Simulation summary

We ran DFT-HSE06 on tetragonal ZrAl₂Mn₃ intermetallic (P4/mmm) and found that its formation enthalpy is -0.1 eV/atom. When rhombohedral KLi₆AsO₆ (R3̄m) is calculated with DFT-PBEsol, the formation enthalpy is -1.9 eV/atom. We ran r2SCAN+D3(BJ) on chalcopyrite AgAlS2 (I-42d) (remark: doubtful: it includes the strain energy of another functional's geometry) and found that its formation enthalpy is -1.0 eV/atom. We ran DFT-PBEsol on monoclinic BaZrAs₂O₈ (C2/m) and found that its formation enthalpy is -2.2 eV/atom. When Mg3Cd2HgTe6 (P3m1) is calculated with DFT (LDA) (remark: doubtful: it includes the strain energy of another functional's geometry), the formation enthalpy is -0.5 eV/atom. We ran DFT-r2SCAN on rhombohedral Be₂Zn₃S₃Te₂ (R3m) and found that its formation enthalpy is -0.7 eV/atom. We ran HSE06+D3(BJ) on rhombohedral yttrium boride (Y₃B₂) (R3̄m) and found that its formation enthalpy is 0.1 eV/atom. We ran LAK on rhombohedral Ca₂ScIO₆ (R3) (remark: doubtful: it includes the strain energy of another functional's geometry) and found that its formation enthalpy is -2.4 eV/atom.